tetragonal Zr4TaGe3 (I4/mcm) by r2SCAN => mean atomic volume 18.9 Å3/atom
tetragonal NdCuSn3 (I4mm) by r2SCAN (remark: not the ground state) => mean atomic volume 25.0 Å3/atom
tetragonal Ru2PtAl3 (P4/mmm), at 10 GPa by r2SCAN => mean atomic volume 13.0 Å3/atom
rhombohedral Pt2NiAl4 (R-3m) by vdW-DF3-opt2 => mean atomic volume 14.9 Å3/atom